Computed values

We ran r²SCAN on fluorine at the Σ7 (21-30)[0001] symmetric tilt grain boundary in hcp ruthenium (substituting for Ru 0.6 Å from the boundary plane, one solute atom per 0.61 nm²) (remark: this method missed its lab check) and found that its E_seg relative to a substitutional site in bulk Ru (negative if bound) is -2.15 eV.